Rh2AgZn3 (space group Cmmm), neutral Ag-on-Zn antisite defect (14-fold site), 24-atom host supercell, chemical potentials taken from the elemental phases by PET-OMAD-S (machine-learned potential) => formation energy 1.31 eV
monoclinic BaCO3 (space group P21/m), neutral O vacancy (site 1 of 2), 40-atom cell by r2SCAN+rVV10 => computed widest gap near the Fermi level 3.375 eV, computed gap between filled and empty levels 3.375 eV